* rock-salt ZrN(001) / hcp Ru(0001) junction, stacking from bottom to top, 3:5 coincidence cell, strain ≤ 1.1%, close-packed rows rotated by 14° from one crystal to the next: DFT (r2SCAN) (remark: an idealized interface) net Q_Bader/A of the bottom ZrN 2.9 e/nm², net Bader charge per unit area of the upper Ru -2.9 e/nm²